compound; symmetry; system; method; remark; result
Hg₄BiS₂Cl₅; P2₁; Pb substituting for Hg (PbHg) (site 2 of 4), 1 in 8; r²SCAN; -; "a-axis length 8.162 Å; cell parameter along the b axis 10.64 Å; lattice parameter c 9.087 Å; mean distance between the dopant and its 2 nearest neighbours 2.849 Å; volume change per atom 3.003 %"
HfTi2SiO8; P2/m; -; r²SCAN; -; "a-axis length 4.521 Å; cell parameter along the b axis 2.974 Å; lattice parameter c 9.159 Å"
YRhInGa₄; P4/mmm; Cu substituting for Ga (CuGa), 1 in 16; r²SCAN; -; "a-axis length 4.390 Å; lattice parameter c 6.826 Å; mean distance between the dopant and its 3 nearest neighbours 2.648 Å; volume change per atom -0.412 %"
Hf₄O; R3̄; -; r²SCAN; -; "a-axis length 5.565 Å; lattice parameter c 30.55 Å"
CuSiO₃; Pmma; Nb substituting for Si (NbSi), 1 in 8; r2SCAN+rVV10; not the ground state; "a-axis length 8.268 Å; cell parameter along the b axis 2.884 Å; lattice parameter c 4.766 Å; mean distance between the dopant and its 4 nearest neighbours 1.861 Å; volume change per atom 1.468 %"
AgCrTiS₄; P2; In substituting for Ti (InTi) (site 2 of 2), 1 in 4; r²SCAN; -; "a-axis length 6.078 Å; cell parameter along the b axis 7.052 Å; lattice parameter c 6.444 Å; mean distance between the dopant and its 6 nearest neighbours 2.575 Å; volume change per atom 2.689 %"
Cd₃Hg₄STe₆; Cm; Li substituting for Hg (LiHg) (site 4 of 4), 12.5% Li; r²SCAN; -; "a-axis length 15.11 Å; cell parameter along the b axis 4.508 Å; lattice parameter c 13.76 Å; mean distance between the dopant and its 4 nearest neighbours 2.722 Å; volume change per atom -1.504 %"
TlHfSe₂Cl; P2₁/m; As substituting for Se (AsSe) (3-fold site), 1 in 16; r²SCAN; -; "a-axis length 8.667 Å; cell parameter along the b axis 3.856 Å; lattice parameter c 8.950 Å; mean distance between the dopant and its 3 nearest neighbours 2.694 Å; volume change per atom -0.473 %"
LuAlB₂O₆; R3̄; Cd substituting for Al (CdAl), 1 in 4; r²SCAN; -; "a-axis length 4.726 Å; lattice parameter c 15.37 Å; mean distance between the dopant and its 6 nearest neighbours 2.183 Å; volume change per atom 4.553 %"
Ag₂GeS₃; Cmc2₁; In substituting for Ge (InGe), 1 in 6; r²SCAN; -; "a-axis length 11.82 Å; cell parameter along the b axis 7.033 Å; lattice parameter c 6.528 Å; mean distance between the dopant and its 4 nearest neighbours 2.472 Å; volume change per atom 1.061 %"
ordered TiSi₀.₅Ge₁.₅; C222; Sn substituting for Si (SnSi), 1 in 6; r²SCAN; -; "a-axis length 5.007 Å; cell parameter along the b axis 8.574 Å; lattice parameter c 8.749 Å; mean distance between the dopant and its 10 nearest neighbours 2.842 Å; volume change per atom 1.940 %"
PtSnTe; Pca2₁; -; r²SCAN; -; "a-axis length 6.543 Å; cell parameter along the b axis 6.568 Å; lattice parameter c 6.527 Å"
BaPt₂Zn₄; P4₂/mnm; -; r²SCAN; -; "a-axis length 7.955 Å; lattice parameter c 4.083 Å; density 10.14 g/cm3; mean distance to the closest neighbouring atom 2.674 Å; separation of the closest pair of atoms 2.607 Å"
BaWO4; C2/c; Mo substituting for W, 1 in 4; r²SCAN; -; "a-axis length 7.983 Å; cell parameter along the b axis 12.68 Å; lattice parameter c 5.645 Å; mean distance between the dopant and its 4 nearest neighbours 1.777 Å; volume change per atom -0.126 %"
Al₃PAs₂; P6₃mc; Ge substituting for As (GeAs) (site 1 of 2), 1 in 16; r²SCAN; -; "a-axis length 3.954 Å; lattice parameter c 19.61 Å; mean distance between the dopant and its 4 nearest neighbours 2.462 Å; volume change per atom 0.186 %"
LiO; C2/m; -; HSE06; -; "a-axis length 5.658 Å; cell parameter along the b axis 3.469 Å; lattice parameter c 3.883 Å"
MgAuSb; I4̄m2; under -2% of biaxial strain in the (001) plane; PBEsol; -; "a-axis length 4.470 Å; lattice parameter c 6.625 Å"
V6Mo2Mn; C2/m; -; r²SCAN; -; "a-axis length 8.786 Å; cell parameter along the b axis 4.317 Å; lattice parameter c 7.689 Å; density 7.626 g/cm3; mean distance to the closest neighbouring atom 2.517 Å; angle between the a and c axes of the conventional cell 124.4 °"
Zr₃In; I4/mmm; -; r²SCAN; -; "a-axis length 4.370 Å; lattice parameter c 9.437 Å"
SbVO₄; I4₁md; -; r²SCAN; -; "a-axis length 6.517 Å; lattice parameter c 6.215 Å"
Pt₃TeSe₅; -; 2D slab; r²SCAN; -; "a-axis length 6.493 Å; z_max − z_min of the atomic positions 2.784 Å"
Hg2Zn3S5; Cm; -; r²SCAN; -; "a-axis length 13.08 Å; cell parameter along the b axis 3.930 Å; lattice parameter c 9.737 Å"
BaLaTe₂; R3m; Sr substituting for Ba (SrBa), 1 in 7; PBEsol; -; "a-axis length 4.527 Å; lattice parameter c 24.57 Å; mean distance between the dopant and its 6 nearest neighbours 3.365 Å; volume change per atom -0.825 %"
Hf₄C₃Ge; P6₃/mmc; -; r²SCAN; -; "a-axis length 3.301 Å; lattice parameter c 23.92 Å"